r²SCAN, from the Fermi surface run on B4HfZr (P6/mmm, #191) finished: mean intraband plasma frequency = 4.62 eV
r²SCAN+rVV10 run on (112) scheelite-type NaO8SmW2 surface (I-4, #82) finished: E_surf = 0.8 J/m2